First-principles data

Crystal, Space group, System, Functional, Remark, Result
the reaction NH2* → NH* + H* on Si-terminated tetragonal MoSi2(112), -, -, harmonic transition-state theory on rev-vdW-DF2, this method missed its lab check on barriers, "decadic logarithm of the forward rate coefficient in s⁻¹ at 200 °C -4.0; decadic logarithm of the forward rate coefficient in s⁻¹ at 300 °C -1.2; decadic logarithm of the forward rate coefficient in s⁻¹ at 400 °C 0.8; log10 of the reverse rate coefficient in s⁻¹ per surface site at 300 °C, for unit coverages of the reacting species -1.8"
perovskite SrTiO3 with 4 Ba for Sr in 8 formula units, -, "one quasi-random cell, (001) film at +2% biaxial strain, space group Ama2, pseudocubic axes a ≤ b", DFT (LDA), "not checked against measurements; for one orientation of the dopants; the cell is polar, so this may be a frozen ferroelectric's response; omits the quantum motion that keeps real SrTiO3 non-polar; includes local shifts around the defects", ionic polarisation using formal charges 24.8 μC cm⁻²
YAG (Y3Al5O12), Ia-3d, "B at the Al position (B_{Al}), Wyckoff 24d, CN = 4 (O), d_avg = 1.77 Å", r2SCAN with HSE06 band edges + a polaron self-interaction correction, a charge may not be stable; the host's gap may be too narrow; the carriers probably lie mostly on the host's atoms, donor level (0/+) above Ev 1.47 eV; donor level (0/+) below Ec 4.79 eV
3C-SiC (F-43m) with B on 6.25% of the Si sites (3.0×10²¹ cm⁻³), -, "periodic array of neutral dopants, at the undoped r2SCAN lattice, no spin-orbit coupling", LAK on r2SCAN geometries, not checked against measurements, "doped-to-undoped band velocity ratio at the Fermi surface, corrected for supercell band folding 1.02; spectral weight of the band crossing EF after unfolding 90 %; B-derived fraction of the band at the Fermi level EF 3.3 %; host band weight on the substitution site before doping (at the Fermi surface) 1.8 %"